crystal & case & method & remark & result \\
\hline
reactant adduct in the vapor-phase protolysis step WO(OH)Cl3 + H2O → WO(OH)2Cl2 + HCl & spin multiplicity 1 & ωB97X-D3(BJ) & - & interatomic distance R(W-Cl) for the bond cleaved during the reaction 2.32 angstrom; Mayer bond order of the W–Cl bond broken in the reaction 1.01; interatomic distance R(H-O) for the bond cleaved during the reaction 0.97 angstrom; Mayer bond order of the H–O bond broken in the reaction 0.95; separation of the tungsten and oxygen atoms between which the reaction forms a bond 2.45 angstrom; MBO of the W–O bond that forms in the reaction 0.26 \\
transition state for the gas-phase protolysis reaction WOClI3 + HI → WOI4 + HCl & on the singlet potential energy surface & ωB97X-D3(BJ) & - & breaking tungsten–chlorine bond distance 2.56 angstrom; Mayer bond order of the breaking W–Cl bond 0.69; breaking hydrogen–iodine bond distance 1.71 angstrom; Mayer bond order of the breaking H–I bond 0.71; W-I distance (forming bond) 2.95 angstrom; Mayer bond order of the developing tungsten–iodine bond 0.52 \\
exchange reaction WH3Cl2(g) + SiH4(g) → WH4Cl(g) + SiH3Cl(g) & - & ωB97X-D3(BJ) & - & length of the reacting W–Cl bond in the first reactant 2.24 angstrom; Mayer bond index for the W-Cl bond that reacts in the first reactant 1.19; atomic charge of W in the first reactant from Hirshfeld population analysis 0.41 e; separation between the Si and H atoms of the second reactant's reacting bond 1.48 angstrom; Mayer's bond order for the reacting silicon-hydrogen bond in the second-listed reactant 0.96; q(Si) (Hirshfeld, second reactant) 0.29 e \\
encounter complex for gas-phase conversion of WH3Cl2 and BH3 into WH4Cl and BH2Cl by ligand exchange & 2S+1 = 2 & ωB97X-D3(BJ) & a structure keeps a stray imaginary mode & interatomic distance R(W-Cl) for the bond cleaved during the reaction 2.26 angstrom; Mayer bond order of the W–Cl bond broken in the reaction 1.17; interatomic distance R(B-H) for the bond cleaved during the reaction 1.29 angstrom; Mayer bond order of the B–H bond broken in the reaction 0.58; separation of the tungsten and hydrogen atoms between which the reaction forms a bond 1.91 angstrom; MBO of the W–H bond that forms in the reaction 0.37 \\
gas-phase ligand-exchange TS for WH2Cl3 + SiH4 → WH3Cl2 + SiH3Cl & doublet pathway & ωB97X-D3(BJ) & - & breaking tungsten–chlorine bond distance 2.51 angstrom; Mayer bond order of the breaking W–Cl bond 0.50; breaking silicon–hydrogen bond distance 1.87 angstrom; Mayer bond order of the breaking Si–H bond 0.26; W-H distance (forming bond) 1.74 angstrom; Mayer bond order of the developing tungsten–hydrogen bond 0.62 \\
transition state for the gas-phase protolysis reaction WO2(OH)Cl + H2O → WO2(OH)2 + HCl & on the singlet potential energy surface & ωB97X-D3(BJ) & - & breaking tungsten–chlorine bond distance 2.78 angstrom; Mayer bond order of the breaking W–Cl bond 0.37; breaking hydrogen–oxygen bond distance 1.27 angstrom; Mayer bond order of the breaking H–O bond 0.34; W-O distance (forming bond) 2.01 angstrom; Mayer bond order of the developing tungsten–oxygen bond 0.73 \\